First-principles data

CaPd$_{2}$Ga$_{3}$ (space group P6/mmm, hexagonal) / DFT-HSE06 / compression modulus: 96 GPa
cobalt(II) metasilicate (space group Pmma, orthorhombic) / DFT (LDA) / highest spin magnetic moment among all atomic sites: 2.425 μ_B